Computed values

| Formula | Case | Method | Remark | Result |
|---|---|---|---|---|
| low-density a-InGaZnO$_{4}$ (5.24 g/cm³) with interstitial O | at a site where it rests at charge 0 as a peroxide ion, with O bonded to Ga at 1.99 Å, In at 2.21 Å, and O bonded to Zn at 2.07 Å, In at 2.25 Å, Zn at 2.29 Å | HSE06 | a learned potential made the glass; not checked against measurements, and a related check on crystals missed; one site in one model; includes a lasting rearrangement of the glass | transition level above valence band (0/-2) 1.36 eV |
| initially bare Ag(111), after adsorbing 3.5 Cl per nm² | removal of one surface atom as AgCl(g), 0.86 nm² cell | r²SCAN+rVV10 | not checked against measurements; an upper bound | removal energy (at the easiest site found, with any ligands taken from the surface) 3.76 eV |
| amorphous SiO2 with 4.1 OH per nm², carrying the product of O-H* + MoO2Br2 → O-MoO2Br* + HBr | reaction MoO2Br* + H2 → MoHOBr(OH)*, 1.45 nm² cell, gas at 10 Pa | transition-state theory on HSE06-D3(BJ)//r²SCAN+rVV10 | not checked against measurements; a lower path may exist; one patch of a glass that a learned potential made; the slab has a lower form; with estimated vibrations | log10 of the rate constant of the reaction from the adsorbed state in s⁻¹ (250 °C) -3.4 |
| Mo(CH3C(CH2)(CH3)N)((CH3)3CN)Cl2 adsorbed on Mo(110) precovered with 6.8 N per nm² | 1.75 nm² cell | RPBE//rev-vdW-DF2 | the same calculation in rev-vdW-DF2 missed its lab check on clean surfaces; the surface itself rearranges; the layer rearranges into a higher form than its reference, and a lower one may exist | formation energy (against Mo(s), CH4(g), NH3(g), HCl(g) and H2(g)) 7.44 eV; change in adsorption energy from the clean surface (positive if weaker) 2.42 eV |
| m-hafnium oxide | $\mathrm{Mo_{i}}$, charge +1, spin 1/2, about C1 symmetry, nucleus: O with 3 Hf at 2.12 to 2.21 Å and 1 Mo at 2.15 Å, 2.15 Å from the atom with the most spin | r²SCAN on HSE06 geometries | in a test radical the isotropic part was over 25% off the all-electron value | isotropic ¹⁷O hyperfine coupling a -1.70 MHz; axial ¹⁷O hyperfine coupling b (A∥ = a + 2b) -3.34 MHz |
| reactant-side complex (MoOCl$_{4}$ + Si(OCH$_{3}$)(OSiH$_{3}$)$_{3}$ → MoO(CH$_{3}$O)Cl$_{3}$ + SiCl(OSiH$_{3}$)$_{3}$, gas phase) | singlet; second reactant: a molecular model of a methoxy group; surface modeled: silica | PBE0-D3(BJ)//ωB97X-D3(BJ) | not checked against measurements | enthalpy at 298 K relative to the separated reactants -56.4 kJ/mol |
| aqueous equilibrium C10H13N2O8³⁻ ⇌ C10H12N2O8⁴⁻ + H⁺ | ligand, in any protonation state: ethylenediaminetetraacetate | ωB97M-V/SMD//B3LYP-D4 with 12 explicit outer waters | the method's mean absolute error on like measurements is 1.1 log units | pKa at 25 °C 17.3; standard Gibbs energy of reaction at 25 °C 98.9 kJ/mol |
| Tl at the fcc Au Σ9 (221)[1$\bar{1}$0] symmetric tilt GB | segregation site: most open Au, boundary area per solute atom = 0.77 nm² | r2SCAN | this method missed its lab check | segregation energy from a substitutional site in bulk Au (negative if bound) -0.42 eV |